DFT results

[r2SCAN] BaSrNi6 in R-3m, #166: volume = 19 Å³ per atom
[SevenNet-l3i5 (machine-learned potential)] Ta2CoNiSi4 in Pm, #6: volume = 13 Å³ per atom